DFT results

Within DFT (PBEsol), H_i in a supercell of amorphous ZrO₂ between TiN(001) electrode slabs (1.8 Å from the outermost atomic plane of the electrode at interface 1, 8.6×10¹³ cm⁻²) (remark: one site in one model; not checked against measurements) is found to have a defect formation energy, EF set by the metal electrode, μ from the total energy of the H₂ molecule of -0.99 eV.
Within r2SCAN meta-GGA, a vacancy on an O site in a stack of amorphous HfO₂ with TiN(001) electrodes on both sides (2.2 angstrom from the electrode's outer atomic plane at interface no. 2, bonding partners 3 Hf and 1 Ti, 8.6×10¹³ per square centimetre) (remark: one site in one model; the defect moves or rebonds away from this site; not checked against measurements) is found to have a defect formation energy, EF set by the metal electrode, μ from the total energy of the O₂ molecule of 5.50 eV, a scavenging energy for moving this site's O to an interstitial site inside the electrode (negative = favourable) of 7.09 eV, a scavenging energy for moving this site's O into an existing N vacancy in the electrode (negative = favourable) of 0.87 eV and an energy change on moving this site's O atom to the closer interface (negative if energetically favorable) of 0.72 eV.
interstitial C in a stack of orthorhombic Hf0.5Zr0.5O2 between TiN(111) electrodes with 5.6 more O per nm² (1.4 Å from the outermost atomic plane of the electrode at interface 1, 6.3×10¹³ cm⁻²) was studied in DFT (PBEsol) (remark: one site in one model; the defect moves or rebonds away from this site; not checked against measurements), where its formation energy at the electrode's Fermi level (against graphite) equals -0.60 eV.